Si, (Oᵢ + Nᵢ) complex, net spin 1 μB at charge 0 and 0 μB at charge -1 / HSE06 (remark: one charge is never the lowest (negative U); such energies were too low in their lab check) / vertical photoionisation energy for electron release from charge state -1 0.35 eV / vertical PL energy, valence band hole captured by the defect at q = -1 0.79 eV